gas-phase ion-pair formation e⁻ + GaMe(iBu) → Ga(iBu)⁺ + CH3⁻ + e⁻ by CCSD(T)//ωB97X-D3(BJ) (remark: not checked against measurements) => thermochemical threshold energy at 0 K 8.68 eV
gas-phase dissociative ionization e⁻ + GeMe3(OSiMe3) → GeMe2(OSiMe3)⁺ + CH3 + 2 e⁻ by r2SCAN-D4//ωB97X-D3(BJ) (remark: not checked against measurements) => thermochemical threshold energy at 0 K 9.40 eV
electron-impact ion-pair formation of W⁺ and S⁻ from gas-phase WS by B2GP-PLYP-D3(BJ)//ωB97X-D3(BJ) (remark: not checked against measurements; a ground state's spin is unsure; spin-contaminated) => thermochemical threshold energy at 0 K 10.88 eV
gas-phase ion-pair formation e⁻ + SiCpH2 → SiH2⁺ + Cp⁻ + e⁻ by r2SCAN-D4//ωB97X-D3(BJ) (remark: not checked against measurements) => thermochemical threshold energy at 0 K 9.43 eV
e + ZnBr2 → Br + ZnBr+ + 2e (dissociative ionization, gas phase) by r2SCAN-D4//ωB97X-D3(BJ) (remark: not checked against measurements) => thermochemical threshold energy at 0 K 12.71 eV
electron-impact ion-pair formation of Sn⁺ and H⁻ from gas-phase SnH by PBE0-D3(BJ)//ωB97X-D3(BJ) (remark: not checked against measurements) => thermochemical threshold energy at 0 K 9.04 eV
the gas-phase dissociative electron attachment e⁻ + SiCl3(NEtMe) → SiCl2(NEtMe) + Cl⁻ by B2GP-PLYP-D3(BJ)//ωB97X-D3(BJ) (remark: not checked against measurements) => thermochemical threshold energy at 0 K 1.16 eV
the gas-phase dissociative electron attachment e⁻ + AsOCl3 → AsCl3⁻ + O by r2SCAN-D4//ωB97X-D3(BJ) (remark: not checked against measurements) => thermochemical threshold energy at 0 K 1.21 eV
electron-induced dipolar dissociation of gaseous GeCl(OH)3 into GeCl(OH)2⁺ and OH⁻ by ωB97M-V//ωB97X-D3(BJ) (remark: not checked against measurements) => thermochemical threshold energy at 0 K 10.58 eV
gas-phase dissociative ionization e⁻ + Zr(OEt)2 → Zr(OEt) + OEt⁺ (rearranged) + 2 e⁻ by r2SCAN-D4//ωB97X-D3(BJ) (remark: not checked against measurements; a ground state's spin is unsure) => thermochemical threshold energy at 0 K 11.29 eV
the gas-phase dissociative electron attachment e⁻ + ZrMeF → ZrF⁻ + CH3 by CCSD(T)//ωB97X-D3(BJ) (remark: not checked against measurements; a ground state's spin is unsure) => thermochemical threshold energy at 0 K 1.98 eV
the gas-phase dissociative electron attachment e⁻ + MoCl5(OH) → MoCl4(OH)⁻ + Cl by B2GP-PLYP-D3(BJ)//ωB97X-D3(BJ) (remark: not checked against measurements) => thermochemical threshold energy at 0 K -2.26 eV
e + TaClBr4 → Br + TaClBr3+ + 2e (dissociative ionization, gas phase) by PBE0-D3(BJ)//ωB97X-D3(BJ) (remark: not checked against measurements) => thermochemical threshold energy at 0 K 9.84 eV
gas-phase dissociative ionization e⁻ + MoCl2(NCMe) → MoCl2⁺ + MeCN + 2 e⁻, NCMe: acetonitrile by B2GP-PLYP-D3(BJ)//ωB97X-D3(BJ) (remark: not checked against measurements) => thermochemical threshold energy at 0 K 10.42 eV
the gas-phase dissociative ionization e⁻ + MnBr(CO) → MnBr⁺ + CO + 2 e⁻ by B2GP-PLYP-D3(BJ)//ωB97X-D3(BJ) (remark: not checked against measurements; spin-contaminated) => thermochemical threshold energy at 0 K 8.03 eV
gas-phase dissociative electron attachment e⁻ + SiH2MeCl → SiH2Me⁻ + Cl by ωB97M-V//ωB97X-D3(BJ) (remark: not checked against measurements) => thermochemical threshold energy at 0 K 3.70 eV
the gas-phase ion-pair formation e⁻ + GeMeCl3 → GeCl3⁻ + CH3⁺ + e⁻ by PBE0-D3(BJ)//ωB97X-D3(BJ) (remark: not checked against measurements) => thermochemical threshold energy at 0 K 9.50 eV
gas-phase electron-impact dissociative ionization CoFCl2 + e⁻ → F⁺ + CoCl2 + 2e⁻ by CCSD(T)//ωB97X-D3(BJ) (remark: not checked against measurements) => thermochemical threshold energy at 0 K 20.22 eV
gas-phase dissociative electron attachment e⁻ + SnMeBr2 → SnMeBr + Br⁻ by r2SCAN-D4//ωB97X-D3(BJ) (remark: not checked against measurements) => thermochemical threshold energy at 0 K -1.10 eV
the gas-phase dissociative electron attachment e⁻ + VO(NH2)2 → V(NH2)2 + O⁻ by r2SCAN-D4//ωB97X-D3(BJ) (remark: not checked against measurements) => thermochemical threshold energy at 0 K 5.52 eV
e + HOCH2CH2OH → H + HOCHCH2OH+ + 2e (dissociative ionization, gas phase), parent molecule: ethylene glycol by r2SCAN-D4//ωB97X-D3(BJ) => thermochemical threshold energy at 0 K 10.48 eV
dissociative electron attachment to gas-phase RuOCl yielding O⁻ and RuCl by PBE0-D3(BJ)//ωB97X-D3(BJ) (remark: not checked against measurements; a ground state's spin is unsure) => thermochemical threshold energy at 0 K 3.22 eV
e + In(OH)2 → OH + In(OH)+ + 2e (dissociative ionization, gas phase) by PBE0-D3(BJ)//ωB97X-D3(BJ) (remark: not checked against measurements) => thermochemical threshold energy at 0 K 10.69 eV
the gas-phase dissociative electron attachment e⁻ + RuF2Cl2 → RuF2Cl + Cl⁻ by ωB97M-V//ωB97X-D3(BJ) (remark: not checked against measurements; a ground state's spin is unsure) => thermochemical threshold energy at 0 K -1.52 eV